First-principles data

Q: What does r²SCAN+rVV10 give for the reaction Zr(N2H4)* + N2H4(g) → Zr(N2H4)2* at a top Zr atom (originally bonded to 6 F; already out on the surface, 6.4 Å from its lattice site) on fluorine-terminated m-ZrO2(-111) with a F surface density of 18.0 nm⁻² (in a rebuilt form of the surface, 1.33 nm² cell) (remark: not checked against measurements; a state may be metastable; includes a rearrangement of the surface; the surface has many rebuilt forms, and lower ones may exist; the surface is metastable, as it has a lower form)?
A: The reaction energy of the ligand's uptake is -2.00 eV.